{"formula": "PbB2SnO6", "sg": "R-3", "case": "uniaxially strained by +3% along [0001], zero transverse strain", "xc": "PET-OMAD-S (machine-learned potential)", "E_strain [meV per atom]": 3.732, "axial stress under uniaxial loading (tensile positive) [GPa]": 3.052}
{"formula": "Al5P4As", "sg": "I-4m2", "xc": "GGA-PBEsol", "remark": "doubtful", "electron effective mass [m0]": 0.32}
{"formula": "alpha-BeO", "case": "under +5.4% shear between [11-20] and [0001]", "xc": "r2SCAN+rVV10", "E_strain [meV per atom]": 9.132, "shear stress τ [GPa]": 7.874}
{"formula": "In2Au3As5", "sg": "R3m", "xc": "MACE-MPA-0 (machine-learned potential)", "K0 [GPa]": 55}
{"formula": "Nb7Au", "sg": "P4/mmm", "case": "at 16 GPa", "xc": "MACE-MPA-0 (machine-learned potential)", "volume per atom [Å^3/atom]": 16.9}
{"formula": "Mg3AsCl3", "sg": "Pm-3m", "xc": "PET-OMAD-S (machine-learned potential)", "modulus of rigidity (Hill average) [GPa]": 35.74, "Hill-averaged Young's modulus [GPa]": 88.13, "stiffness matrix element C11 [GPa]": 108.4, "stiffness matrix element C12 [GPa]": 28.33, "stiffness matrix element C44 [GPa]": 33.12, "ν (Hill average)": 0.233}
{"formula": "Sn2PtS2Se4", "sg": "P3m1", "xc": "r2SCAN+rVV10", "formation energy from the elements [eV per atom]": -0.46}
{"formula": "CoPtAl2", "sg": "P21", "xc": "rVV10", "remark": "doubtful: it includes the strain energy of another functional's geometry", "mixing enthalpy with respect to P213 PtAl and P213 CoAl [meV per atom]": 21.25}